Calculated properties

We ran LDA on r²SCAN+rVV10 geometries on a wurtzite-phase Al$_{0.67}$Sc$_{0.33}$N(0001) layer between two platinum (111) contacts held at the same potential (8 cation planes thick, ordered alloy with zigzag chains of the rarer cation, fcc Pt strained to fit the film, abrupt single-domain model, polarized from bottom to top, with one added N atom in the top electrode, one per 55 Å², neutral cell) (remark: not checked against measurements) and found that its incorporation energy of the added N relative to N$_{2}$ at 0 K, uncorrected is 0.21 eV.